Simulation summary

1. akimotoite (MgSiO3) in R-3: SevenNet-l3i5+D3(BJ) (machine-learned potential) energy per atom referenced to the Ibam structure -10.39 meV atom⁻¹
2. trigonal Se in P3221, -0.5% biaxial strain in the (0001) plane: r2SCAN+rVV10 ΔE vs. the undeformed cell 0.177 meV atom⁻¹, average in-plane stress (tensile positive) -0.111 GPa
3. Sn3CdMgSe5 in No. 8: PET-MAD-S 1.6 (machine-learned potential) bulk modulus B0 43 GPa
4. Ta3SbO10 in Pm: PBEsol direction-averaged hole mass mh (harmonic mean) 2.095 m₀